Computed values

Si3N4, recoil event initiated on the nitrogen sublattice, β-Si3N4 structure, off the threefold axes, bonded to 3 Si, 182-atom cell at 0 K, kicked about 3° off the line of one of its bonds, away from that neighbour, 54° from pointing at a bonded neighbour, 93° from the c axis, on a line that passes 0.2 Å from the N atom 4.2 Å ahead, one trajectory after a recoil of 20.6 eV; RPBE on r²SCAN geometries (remark: not checked against measurements); highest potential energy of any trajectory frame, referenced to the ideal crystal: 15.61 eV
SiGe in F-43m, recoil event initiated on the silicon sublattice, bonded to 4 Ge, 144-atom cell at 0 K, kicked along [0.27 -0.77 1], 48° from pointing at a bonded neighbour, on a line that passes 1.0 Å from the Si atom 3.8 Å ahead, one trajectory after a recoil of 11.9 eV; PBEsol on r²SCAN geometries (remark: not checked against measurements); highest potential energy of any trajectory frame, referenced to the ideal crystal: 8.21 eV
MgO in Fm-3m, recoil event initiated on the magnesium sublattice, bonded to 6 O, 184-atom cell at 0 K, kicked about 3° off [110], 43° from pointing at a bonded neighbour, on a line that passes 0.1 Å from the Mg atom 3.0 Å ahead, one trajectory after a recoil of 35.7 eV; r²SCAN molecular dynamics; potential energy increase ΔU with respect to the ideal lattice after 3.34 fs: 2.17 eV; potential energy increase ΔU with respect to the ideal lattice after 4.69 fs: 4.38 eV; potential energy increase ΔU with respect to the ideal lattice after 6.76 fs: 8.59 eV; potential energy increase ΔU with respect to the ideal lattice after 10.54 fs: 14.98 eV; potential energy increase ΔU with respect to the ideal lattice after 15.17 fs: 18.23 eV; potential energy increase ΔU with respect to the ideal lattice after 23.27 fs: 16.68 eV
Si in Fd-3m, recoil event initiated on the silicon sublattice, bonded to 4 Si, 144-atom cell at 0 K, kicked along [1 0.31 -0.38], 56° from pointing at a bonded neighbour, on a line that passes 0.2 Å from the Si atom 4.5 Å ahead, one trajectory after a recoil of 17.2 eV; HSE06 on r²SCAN geometries (remark: not checked against measurements); highest potential energy of any trajectory frame, referenced to the ideal crystal: 15.61 eV
Al2O3, recoiling Al atom, corundum structure, bonded to 6 O, 190-atom cell at 0 K, kicked about 3° off [0001], 46° from pointing at a bonded neighbour, on a line that passes 0.1 Å from the Al atom 2.6 Å ahead, one trajectory after a recoil of 27.1 eV; r²SCAN molecular dynamics; potential energy increase ΔU with respect to the ideal lattice after 3.23 fs: 2.41 eV; potential energy increase ΔU with respect to the ideal lattice after 4.86 fs: 5.60 eV; potential energy increase ΔU with respect to the ideal lattice after 7.41 fs: 11.96 eV; potential energy increase ΔU with respect to the ideal lattice after 11.43 fs: 17.12 eV; potential energy increase ΔU with respect to the ideal lattice after 16.98 fs: 11.91 eV; potential energy increase ΔU with respect to the ideal lattice after 23.99 fs: 9.66 eV
SiC in F-43m, recoil event initiated on the carbon sublattice, bonded to 4 Si, 184-atom cell at 0 K, kicked about 3° off [111], 68° from pointing at a bonded neighbour, on a line that passes 1.6 Å from the Si atom 3.2 Å ahead, one trajectory after a recoil of 20.6 eV; HSE06 on r²SCAN geometries (remark: not checked against measurements); highest potential energy of any trajectory frame, referenced to the ideal crystal: 17.73 eV